formula	space group	case	functional	remark	result
amorphous phase of La2Si2O7	-	one N2 molecule, at one cell's bottleneck, in a ring of 2 La, 3 Si and 5 O atoms, centred 0.7 Å from the nearest atom of the undisturbed glass, closest contact N to O 2.47 Å, at the transition state	r2SCAN+rVV10	a learned potential made the glass; bonds of the glass change	highest harmonic normal-mode frequency of the gas species with the glass network fixed 2360 cm-1; guest harm. vib. freq. (2nd highest, glass fixed) 380 cm-1; ω_harm of the guest (3rd highest mode, fixed host) 340 cm-1; harmonic vibrational frequency of the guest's 4th highest mode with the glass atoms frozen 230 cm-1; harmonic vibrational frequency of the guest's 5th highest mode with the glass atoms frozen 150 cm-1
Ta2AlC	#194	Cl_{i}, under 1 bar of Cl2, if no compound forms	RPBE on rescaled r2SCAN geometries	not checked against measurements	log₁₀ solubility of Cl (Cl/host atomic ratio) at 100 °C -40.0; log₁₀ solubility of Cl (Cl/host atomic ratio) at 400 °C -24.5; log₁₀ solubility of Cl (Cl/host atomic ratio) at 800 °C -17.3
amorphous 2:1:3 indium-gallium-zinc oxide	-	O atom (bonded to 2 In and 2 Zn; 3.16 Å from the defect) at interstitial H (charge -1; as a hydroxyl; nearest metals In at 2.3 Å, In at 2.5 Å, Zn at 2.5 Å, Zn at 2.6 Å and Zn at 2.7 Å)	HSE06 on r2SCAN geometries	such values missed their lab check; a learned potential made the glass; metals trap two of the electrons, and in HSE06 such forms are almost never as stable as charge +1	C_Q(¹⁷O) -2.72 MHz
an extra Na atom in amorphous TiB2	-	relaxed from the largest voids, mean over sites	PBEsol on r2SCAN geometries	the same calculation in r2SCAN missed its lab check; a learned potential made the glass; the glass settled further at some sites; single hops understate the barrier to diffusion	lowest single-hop migration barrier 4.04 eV
intermediate in the gas-phase ligand-exchange reaction BBr3 + Al(CH3)2Cl → BBr2Cl + Al(CH3)2Br	-	singlet, with both the old and the new bonds	r2SCAN-D4//ωB97X-D3(BJ)	not checked against measurements	relative enthalpy ΔH at 298 K (isolated reactants taken as zero) -34.4 kJ mol⁻¹
diamond cubic silicon	#227	nearest-neighbor B_{Si}–Se_{Si} pair, in its lowest form at each charge	r²SCAN	-	lowest principal value of the force dipole tensor at defect charge q = +1, Fermi level at the top of the valence band (positive when it dilates the crystal) -7.3 eV; intermediate principal double-force moment of the defect (elastic dipole, positive = expansive), charge +1, Fermi level at the top of the valence band -7.3 eV; highest elastic dipole principal value for the defect with charge +1, Fermi level at the top of the valence band (expansion positive) -3.4 eV
diamond-cubic Ge	Fd-3m	Ga on Ge's site next to S on Ge's site, at the measured lattice, charge 0, spin 1/2, about C3v symmetry, nucleus: Ge with 4 Ge at 2.45 Å, 6.11 Å from the atom with the most spin, mean of 6 alike	r2SCAN on HSE06 geometries	the cell is far too small for this state; sensitive to the k-mesh	Voronoi spin population of the atom 0.013 electrons
α-cristobalite SiO2(101) with 4.9 single silanols per nm²	-	reaction O-SiCl3* + H2O + pyridine → O-SiCl2(OH)* + pyridine·HCl (co-reactant's ligand exchange; following O-H* + SiCl4 → O-SiCl3* + HCl; the grafted Si is bonded to one O of the surface), 1.63 nm² cell	HSE06-D3(BJ)//r2SCAN+rVV10 with a ωB97M-V cluster correction	not checked against measurements	coadsorption energy of both molecules in the pre-reaction state, negative when bound -1.74 eV; reaction energy from separated reactants to separated products -0.57 eV; ΔE_rxn from separated reactants to products still adsorbed on the surface -2.15 eV; desorption energy of the gas-phase product 1.57 eV
Ta (tantalum)	#136	S trapped at a vacancy, the lowest of the inequivalent Ta sites	RPBE on rescaled r2SCAN geometries	not checked against measurements; includes the vacancy's move to another kind of site	log₁₀ cv for 50% S trapping at 100 °C (cv in vacancies per host atom) -41.1; log₁₀ cv for 50% S trapping at 400 °C (cv in vacancies per host atom) -23.0; log₁₀ cv for 50% S trapping at 800 °C (cv in vacancies per host atom) -14.6
TiN (titanium nitride)	#225	cleavage through a sheet of Nb on Ti sites in the (100) plane, 2.79 Nb per nm² or 1 per 4 primitive cells of the plane, neutral cell, cut between atomic planes 2.12 Å apart, with Ti and N outermost on both sides	r2SCAN+rVV10 on r2SCAN geometries	not checked against measurements	change in relaxed cleavage energy per niobium atom (energy of segregation from the crystal to the cleaved surface, negative means embrittlement) -0.20 eV; relative change in relaxed W_sep vs. the pure crystal -2.5 %; relaxed work of separation W_sep (both surfaces combined) 3.49 J m⁻²
zinc-blende ZnS	-	nearest-neighbor Vac_{Zn}–H_{i} pair, charge -1	r²SCAN	such values missed their lab check, which had only other elements	S 2p XPS binding energy shift from the pristine host (initial-state approximation, one atom 1.9 Å away from the defect center) 0.48 eV; initial-state chemical shift of the S 2p binding energy with respect to the defect-free host, averaged over 3 atoms located 2.5 Å from the center of the defect -1.19 eV; initial-state chemical shift of the Zn 2p binding energy with respect to the defect-free host, averaged over 3 atoms located 3.4 Å from the center of the defect -0.13 eV; initial-state chemical shift of the Zn 2p binding energy with respect to the defect-free host, averaged over 6 atoms located 3.8 Å from the center of the defect -0.55 eV; initial-state chemical shift of the Zn 2p binding energy with respect to the defect-free host, averaged over 3 atoms located 4.2 Å from the center of the defect -0.59 eV
acetylacetone (enol) adsorbed on fluorinated bixbyite Y2O3(111), with 9.3 F per nm²	-	coverage 0.52 per nm², intact	RPBE-D3//r2SCAN+rVV10	not checked against measurements; one of several forms of this termination; at best metastable, as a reacted form is lower in r2SCAN+rVV10	E_slab+ads − E_slab − E_ads,free -0.42 eV